Crystal  Symmetry  Functional  Formation energy [eV/atom]
CaMg5Ga2  Immm  r2SCAN  -0.21
Li2NbVS4  P-6m2  SevenNet-0 (machine-learned potential)  -1.20